DFT results

formula, symmetry, system, measured, functional, result
Ge2SbGaTe5, "P3m1, trigonal", ordered P3m1 structure with 40% unlike-atom pairs, -, rVV10, lattice constant a 4.255 Å; lattice constant c 17.38 Å; density 5.938 g/cm³; mean distance to the nearest neighbour 2.940 Å
AgRbCsSbCl6, "F-43m, cubic", -, -, DFT-r2SCAN, lattice constant a 10.65 Å; density 3.630 g/cm³; mean distance to the nearest neighbour 2.872 Å
Ni2EuGeSb, "P4/nmm, tetragonal", -, -, PBE+U, lattice constant a 4.395 Å; lattice constant c 9.844 Å
HgCu2SiSe4, "I-4, tetragonal", at 4 GPa, "HgCu2SiSe4 (wurtz-stannite, Pmn21) at ambient pressure: density = 6.248 g/cm³ (300 K, X-ray)", DFT-PBEsol, lattice constant a 5.513 Å; lattice constant c 11.07 Å; density 6.629 g/cm³; mean distance to the nearest neighbour 2.345 Å; shortest distance from Se to its first shell of neighbours 2.293 Å; longest distance from Se to its first shell of neighbours 2.593 Å
TaPb2YO6, "Amm2, orthorhombic", +3% uniaxial deformation along [010], -, DFT-PBE, lattice constant a 8.059 Å; lattice constant b 6.386 Å; lattice constant c 6.404 Å; density 7.862 g/cm³; mean distance to the nearest neighbour 2.069 Å; shortest distance from Y to its first shell of neighbours 2.202 Å
Ni3GeO4, Cm, -, -, rev-vdW-DF2, lattice constant a 4.235 Å; lattice constant b 4.159 Å; lattice constant c 9.165 Å; density 6.601 g/cm³; mean distance to the nearest neighbour 1.993 Å; β of the conventional cell 102.9 °
ZrO2, "P42/nmc, tetragonal", -, "a = 5.11 Å (tetragonal, face-centred fluorite-type cell), density = 6.16 g/cm³ (tetragonal)", DFT-PBEsol, lattice constant a 3.587 Å; lattice constant c 5.176 Å; density 6.145 g/cm³; mean distance to the nearest neighbour 2.077 Å
TaInS2, P-6m2, -, -, DFT-PBEsol, lattice constant a 3.274 Å; lattice constant c 8.703 Å; density 7.397 g/cm³; mean distance to the nearest neighbour 2.536 Å; shortest distance from In to its first shell of neighbours 2.790 Å; longest distance from In to its first shell of neighbours 2.790 Å
Hf2PbBaO6, "P4/mmm, tetragonal", -, -, DFT-PBEsol, lattice constant a 4.139 Å; lattice constant c 8.274 Å; density 9.343 g/cm³; mean distance to the nearest neighbour 2.236 Å; shortest distance from Pb to its first shell of neighbours 2.922 Å; longest distance from Pb to its first shell of neighbours 2.927 Å
YNaCs2Cl6, "I4/mmm, tetragonal", -, -, DFT-r2SCAN, lattice constant a 7.583 Å; lattice constant c 10.73 Å; density 3.178 g/cm³; mean distance to the nearest neighbour 2.871 Å
PbTiBa2O6, "Amm2, orthorhombic", +1.5% (001) biaxial strain, -, DFT-r2SCAN, lattice constant a 8.299 Å; lattice constant b 6.040 Å; lattice constant c 5.947 Å; density 6.971 g/cm³; mean distance to the nearest neighbour 2.140 Å; shortest distance from Ti to its first shell of neighbours 1.842 Å
NbTi, "Cmmm, orthorhombic", -, -, DFT-PBEsol, lattice constant a 3.219 Å; lattice constant b 4.581 Å; lattice constant c 4.584 Å; density 6.915 g/cm³; mean distance to the nearest neighbour 2.800 Å